Calculations on an O atom (bonded to 2 Ga and 1 Zn; 3.81 Å from the defect) at interstitial H (charge +1; as a hydroxyl; nearest metals Ga at 2.4 Å, Ga at 2.5 Å, Zn at 2.9 Å, Zn at 3.1 Å and Ga at 3.2 Å) in low-density a-InGaZnO₄ (ρ = 5.24 g/cm³) with r2SCAN (remark: not checked against measurements; a learned potential made the glass; without the cell's charged background, about 0.2 eV higher per unit of positive charge; with the core hole its sign may differ) yield an initial-state O 1s binding-energy shift (relative to its element's mean in the defect-free film) of 0.21 eV and an initial-state O 1s binding-energy shift (relative to the same atom without the defect) of 0.05 eV.